monoclinic Ag₃Cu₂La₂ (C2/m), neutral vacancy on the La sublattice (VLa), 28 atoms per supercell, pure elements as reference | PBEsol | defect formation energy 2.58 eV